Computed values

Task: estimate the r²SCAN+SOC result for a neutral Ta vacancy (next to 3 C and 3 N) in TaNbCN (space group P3m1) (48-atom cell).
Answer: density of states within about 0.4 eV of the Fermi level 0.345 states/eV per atom

Task: estimate the GGA-PBEsol result for AgSbS (space group Pnma, orthorhombic) (remark: without LO-TO splitting).
Answer: highest zone-center phonon frequency 339 cm⁻¹

Task: estimate the HSE result for the (110) surface of CaInN (space group P4/nmm) (10.2 Å film) (remark: doubtful: it includes the strain energy of another functional's geometry).
Answer: surface energy 0.43 J/m²

Q: What does r²SCAN give for Sn_{As} in CuGeAsTe (space group R3m, rhombohedral) (1/7 substitution)?
A: The density of states within about 0.4 eV of the Fermi level is 0.253 states/eV per atom.